DFT results

r2SCAN predicts that a (001)-oriented surface of Ni13Pd4PtIn6N4 (space group P4/mmm) (NSP calculation) has a surface energy per unit area of 1.29 J m-2.

r2SCAN predicts that a (311)-oriented surface of Cs2SnO3 (space group Cmcm) has a surface energy per unit area of 0.40 J m-2.

r2SCAN predicts that a (11-20)-oriented surface of Be3TaN3 (space group P-6m2) has a surface energy per unit area of 2.72 J m-2.

r2SCAN+rVV10 gives a (02-21)-oriented surface of InNbO3 (space group R3m) a surface energy per unit area of 0.58 J m-2.

r2SCAN+rVV10 predicts that the (111) surface of CaO3 (space group Aea2) (remark: may be polar) has a surface energy per unit area of 1.13 J m-2.

r2SCAN gives a (100)-oriented surface of La8PdTa6MoO32 (space group P1) a surface energy per unit area of 1.06 J m-2.

r2SCAN predicts that a (021)-oriented surface of MnPd15S16 (space group C2/m) has a surface energy per unit area of 0.92 J m-2.

r2SCAN gives a (111)-oriented surface of LiMg3Pd8Sn4 (space group Pm-3m) a surface energy per unit area of 1.12 J m-2.

r2SCAN gives the (21-31) surface of Zr2W3Os (space group R-3m) a surface energy per unit area of 3.03 J m-2.

r2SCAN+rVV10 gives a (010)-oriented surface of Mg2HgSe3 (space group Cc) a surface energy per unit area of 0.47 J m-2.

r2SCAN gives a (0001)-oriented surface of Ti3B4O6N4 (space group P312) a surface energy per unit area of 0.01 J m-2.

r2SCAN gives a (101)-oriented surface of AgTiTaO5 (space group P-1) a surface energy per unit area of 0.65 J m-2.

r2SCAN gives a (101)-oriented surface of Ca12Ga8Al3Si12AsN36 (space group P1) a surface energy per unit area of 1.78 J m-2.

r2SCAN gives a (111)-oriented surface of MnGaGe (space group P4/nmm) a surface energy per unit area of 0.93 J m-2.

r2SCAN gives a (02-21)-oriented surface of Cu6Mg3As4S12 (space group R3) a surface energy per unit area of 0.45 J m-2.

r2SCAN predicts that a (221)-oriented surface of ScGa2Al (space group P4/mmm) has a surface energy per unit area of 1.18 J m-2.

r2SCAN+rVV10 predicts that a (210)-oriented surface of Sr2BiAlS5 (space group Pnma) has a surface energy per unit area of 0.49 J m-2.

r2SCAN predicts that a (11-20)-oriented surface of Ti2CuAl3 (space group R-3m) has a surface energy per unit area of 1.89 J m-2.

r2SCAN+rVV10 gives a (331)-oriented surface of half-Heusler TiNiGe (space group F-43m) (NSP calculation) (remark: may be polar) a surface energy per unit area of 2.65 J m-2.

r2SCAN gives a (010)-oriented surface of CuGaBPO6 (space group Cc) a surface energy per unit area of 0.54 J m-2.

r2SCAN predicts that a (0001)-oriented surface of Zr2AgH3 (space group P-3m1) has a surface energy per unit area of 0.82 J m-2.

r2SCAN+rVV10 predicts that the (211) surface of RaNbO3 (space group Pm-3m) has a surface energy per unit area of 1.59 J m-2.

r2SCAN gives a (10-14)-oriented surface of Ni2IrPt (space group R-3m) a surface energy per unit area of 2.02 J m-2.

r2SCAN gives a (10-11)-oriented surface of Ni9RuCu2 (space group P-3m1) a surface energy per unit area of 2.28 J m-2.